First-principles data

rev-vdW-DF2 gives the reaction Ru(cyclo[C(CHCH3)CHCHCHCH])* → Ru* + cyclo[C(CHCH3)CHCHCHCH]* on Ru/Si-terminated CsCl-type RuSi(110) precovered with 12.3 Si per nm² (surface cell area 0.97 nm²) (remark: this method missed its lab check on clean surfaces' barriers; the surface itself rearranges) an activation energy (E_a) relative to the adsorbed reactant state of 1.32 eV, an E_a,rev (from separately adsorbed products) of 1.36 eV and a TS energy shift, covered minus clean surface, gas-referenced of -1.32 eV.